With PBEsol, we obtain for AuAg8 [I4/mmm] (+1% biaxial strain in the (001) plane) a density of states within about 0.2 eV of the Fermi level of 0.260 states/eV per atom, an energy relative to the unstrained cell of 0.908 meV/atom and a mean in-plane stress, positive in tension of 0.906 GPa.
With PBEsol, we obtain for hexagonal Ti4SnSiC2 [P-6m2] a density of states within about 0.2 eV of the Fermi level of 0.400 states/eV per atom.